DFT results

r²SCAN run on In-Ga-Zn oxide (amorphous, 3:1:2 metal atomic ratio), O atom (bonded to 3 In and 1 Zn; 3.48 Å from the defect) at interstitial H (charge +1; as a hydroxyl; nearest metals Zn at 2.5 Å, In at 2.7 Å, Ga at 2.8 Å, Ga at 3.0 Å and In at 3.1 Å) (remark: not checked against measurements; a learned potential made the glass; the structure isn't a minimum in HSE06; without the cell's charged background, about 0.2 eV higher per unit of positive charge; with the core hole its sign may differ) finished: initial-state oxygen 1s core-electron binding energy minus its mean value in the film without defects = 0.23 eV, initial-state chemical shift of the O 1s XPS binding energy from the same atom's defect-free value = 0.12 eV
r²SCAN run on amorphous In-Ga-Zn oxide (In:Ga:Zn = 2:1:1), O atom (bonded to 2 In and 2 Zn; 3.00 Å from the defect) at interstitial H (charge -1; as a hydroxyl; nearest metals Zn at 2.1 Å, Zn at 2.3 Å, Ga at 2.3 Å, In at 2.7 Å and In at 3.0 Å) (remark: not checked against measurements; a learned potential made the glass; it may ionize in a larger cell; metals trap two of the electrons, and in HSE06 such forms are almost never as stable as charge +1; without the cell's charged background, about 0.2 eV higher per unit of positive charge; with the core hole its sign may differ) finished: initial-state oxygen 1s core-electron binding energy minus its mean value in the film without defects = 0.17 eV, initial-state chemical shift of the O 1s XPS binding energy from the same atom's defect-free value = -0.01 eV
r²SCAN run on amorphous Ga-Zn-O with Ga:Zn = 5:1, O atom (bonded to 3 Ga; 3.94 Å from the defect) at interstitial H (charge +1; as a hydroxyl; nearest metals Ga at 2.5 Å, Ga at 2.5 Å, Zn at 2.6 Å, Zn at 2.9 Å and Ga at 3.1 Å) (remark: not checked against measurements; a learned potential made the glass; without the cell's charged background, about 0.2 eV higher per unit of positive charge; with the core hole its sign may differ) finished: initial-state oxygen 1s core-electron binding energy minus its mean value in the film without defects = -0.11 eV, initial-state chemical shift of the O 1s XPS binding energy from the same atom's defect-free value = 0.16 eV
r²SCAN run on amorphous In-Ga-O with In:Ga = 3:1, O atom (bonded to 3 In; 3.34 Å from the defect) at an O vacancy holding one H (charge +1; as H on metal; the missing O was bonded to 3 In and 1 Ga; nearest metals In at 2.0 Å, In at 2.2 Å, In at 2.3 Å, Ga at 2.9 Å and In at 3.7 Å) (remark: not checked against measurements; a learned potential made the glass; without the cell's charged background, about 0.2 eV higher per unit of positive charge; with the core hole its sign may differ) finished: initial-state oxygen 1s core-electron binding energy minus its mean value in the film without defects = -0.16 eV, initial-state chemical shift of the O 1s XPS binding energy from the same atom's defect-free value = 0.19 eV